Simulation summary

Task: estimate the DD-PBE0 on HSE06 geometries result for the complex formed by Cl on the O site and F on the O site in monoclinic ZrO$_2$ [P2$_1$/c] (charge +1, spin 1/2, on the O site with 3 Zr at a mean 2.09 Å and the O site with 3 Zr at a mean 2.09 Å, about C1 symmetry, nucleus: Zr with 7 O at 2.05 to 2.28 Å, 3.18 Å from the atom with the most spin) (remark: hardly checked against measurements for such a metal; much of the isotropic part may be the PAW potential's error; the isotropic part is numerically unsure by about 3 MHz; the orbital term is left out, and may be large; the isotropic part lacks core polarization).
Answer: isotropic ⁹¹Zr hyperfine coupling a 21.4 MHz